Formula & Symmetry & System & Method & Mean distance from Co to its 7 nearest neighbours [Å] & Mean distance from Mn to its 7 nearest neighbours [Å] \\
\hline
Fe2MnCoB4 (iron manganese cobalt boride) & Pm & m/n superlattice, m = 2, n = 2 & PBE & 2.120 & 2.167 \\